At the G0W0 from r2SCAN level, TaTc [Pm-3m, #221] (start: r²SCAN) shows a quasiparticle weight Z at the Fermi level by G0W0 from r2SCAN of 0.74, a narrowing of the bands at the Fermi level by G0W0 from r2SCAN of 2 % and an occupied bandwidth by G0W0 from r2SCAN of 8.27 eV.
At the G0W0 from r2SCAN level, Na2SnNb3O9 [P3c1, #158] (start: r²SCAN) shows a quasiparticle weight Z at the Fermi level by G0W0 from r2SCAN of 0.60, a narrowing of the bands at the Fermi level by G0W0 from r2SCAN of 3 % and an occupied bandwidth by G0W0 from r2SCAN of 0.41 eV.
According to G0W0 from r2SCAN, YCo2B2 [I4/mmm, #139] (start: r²SCAN) has a quasiparticle weight Z at the Fermi level by G0W0 from r2SCAN of 0.66, a narrowing of the bands at the Fermi level by G0W0 from r2SCAN of 16 % and an occupied bandwidth by G0W0 from r2SCAN of 5.96 eV.
According to G0W0 from r2SCAN, Cu3AlS4 [I-42m, #121] (start: r²SCAN) has a quasiparticle weight Z at the Fermi level by G0W0 from r2SCAN of 0.58, a narrowing of the bands at the Fermi level by G0W0 from r2SCAN of 15 % and an occupied bandwidth by G0W0 from r2SCAN of 2.02 eV.
According to G0W0 from r2SCAN, Re2IrAl2 [I4/mmm] (start: r²SCAN) has a quasiparticle weight Z at the Fermi level by G0W0 from r2SCAN of 0.73, a narrowing of the bands at the Fermi level by G0W0 from r2SCAN of -5 % and an occupied bandwidth by G0W0 from r2SCAN of 11.54 eV.
At the G0W0 from r2SCAN level, MgAl4Ti5N10 [P3m1, #156] (start: r²SCAN) shows a quasiparticle weight Z at the Fermi level by G0W0 from r2SCAN of 0.65, a narrowing of the bands at the Fermi level by G0W0 from r2SCAN of 0.00 % and an occupied bandwidth by G0W0 from r2SCAN of 10.08 eV.
According to G0W0 from r2SCAN, Ir2Al3 [Immm] (start: r²SCAN) has a quasiparticle weight Z at the Fermi level by G0W0 from r2SCAN of 0.74, a narrowing of the bands at the Fermi level by G0W0 from r2SCAN of -6 % and an occupied bandwidth by G0W0 from r2SCAN of 12.12 eV.
At the G0W0 from r2SCAN level, MgZr2N3 [Immm] (start: r²SCAN) shows a quasiparticle weight Z at the Fermi level by G0W0 from r2SCAN of 0.71, a narrowing of the bands at the Fermi level by G0W0 from r2SCAN of -3 % and an occupied bandwidth by G0W0 from r2SCAN of 7.71 eV.
At the G0W0 from r2SCAN level, Cs2Au3 [Immm, #71] (start: r²SCAN) shows a quasiparticle weight Z at the Fermi level by G0W0 from r2SCAN of 0.73, a narrowing of the bands at the Fermi level by G0W0 from r2SCAN of -2 % and an occupied bandwidth by G0W0 from r2SCAN of 7.03 eV.
At the G0W0 from r2SCAN level, Ba2TiTaO6 [Fm-3m, #225] (start: r²SCAN) shows a quasiparticle weight Z at the Fermi level by G0W0 from r2SCAN of 0.58, a narrowing of the bands at the Fermi level by G0W0 from r2SCAN of 5 % and an occupied bandwidth by G0W0 from r2SCAN of 0.57 eV.
According to G0W0 from r2SCAN, Zr8S13Cl [R3, #146] (start: r²SCAN) has a quasiparticle weight Z at the Fermi level by G0W0 from r2SCAN of 0.67, a narrowing of the bands at the Fermi level by G0W0 from r2SCAN of -5 % and an occupied bandwidth by G0W0 from r2SCAN of 0.95 eV.